First-principles data

When Cr on Al's site in YAG (Y3Al5O12) [Ia-3d] (on the 16a site with 6 O neighbours at a mean 1.92 Å) is calculated with DD-RSH-CAM (remark: this method missed its lab check on levels), the E_ZPL (electron capture, initial charge +1) is 6.12 eV, the structural relaxation energy after a defect of charge +1 captures an electron is 1.12 eV, the mean energy of the phonons coupled to electron capture by a center of charge +1 is 90 meV, the lower-bound estimate of the Huang–Rhys parameter S for electron trapping in charge state +1 is 12.5, the classical electron capture barrier ΔE_b (initial charge +1) is 5.58 eV and the PL peak position for radiative electron capture by the +1 charge state is 5.00 eV.